RPBE ΔSCF on r²SCAN+rVV10 geometries predicts that a surface Rh atom (bonded to 9 Rh, and to Br of the adsorbate; level with the adsorbate-free surface's top heavy atom; one of 3 alike) beside reacted HBr (split into Br (on Rh) and H (on Rh)) on pristine Rh(111) (coverage 1.01 × 10¹⁴ cm⁻²) (remark: other products may be lower) has an E_B(Rh 3d5/2) (E_F = 0, calibrated to one experimental line) of 306.88 eV and a Rh 3d5/2 core-level shift with respect to the substrate line of -0.34 eV.